Simulation summary

According to DFT-LDA, monoclinic Zn2SiGeN4 in #7 has an alloy formation enthalpy from the Pna21 parent compounds ZnGeN2 and ZnSiN2 of 2.023 meV per atom.